amorphous SiO<sub>2</sub> with 4.1 OH/nm², reaction O-[C5H10F3Si]* + MoCl5 → O-MoCl4* + [C5H10F3Si]Cl at a full inhibitor layer of (dimethylamino)dimethyl(3,3,3-trifluoropropyl)silane (bound by SiMe2(C2H4CF3)(NMe2) + H* → SiC5H10F3* + C2H7N; 2.1 per nm²), lateral cell area 1.45 nm², under 10 Pa of gas by transition-state theory on rev-vdW-DF2//r²SCAN+rVV10 (remark: not checked against measurements; one patch of a glass that a learned potential made; the slab has a lower form; with estimated vibrations) -> log10(net TOF / s⁻¹) at 250 °C, without competing reactions -17.9, log10(net TOF / s⁻¹) at 400 °C, without competing reactions -14.1, log10(net TOF / s⁻¹) at 550 °C, without competing reactions -11.6